CdAl4P4Te in R3m, +2% uniaxial strain along [11-20], other dimensions held by HSE06 hybrid DFT -> computed E_g (direct) 1.505 eV